Calculated properties

1. Al4AsInSb4 (R3m, #160): r2SCAN ΔHf -0.31 eV atom⁻¹
2. Hf3SSe2Te3 (P3m1, #156): r2SCAN+D3(BJ) density of electronic states g(E) within roughly 0.2 eV on either side of the Fermi level 0.157 states/eV per atom
3. AgGaGeS4 (I-4): r2SCAN volume 22.7 Å^3/atom
4. BrILa2Pt2 (C2/m, #12): LDA (remark: doubtful: it includes the strain energy of another functional's geometry) ΔHf -1.49 eV atom⁻¹
5. AgInSnTa (Pmmm, #47): r2SCAN ΔHf 0.28 eV atom⁻¹
6. YZn3 (Pm-3m, #221): HSE12 density of electronic states g(E) within roughly 0.2 eV on either side of the Fermi level 0.602 states/eV per atom, average Fermi velocity 6.440 10⁵ m/s
7. Au9Nb2V (P-3m1, #164): HSE06 (remark: doubtful) ΔHf 0.09 eV atom⁻¹
8. Nb2WO8 (Cm): r2SCAN0 calculated minimum direct band gap 4.629 eV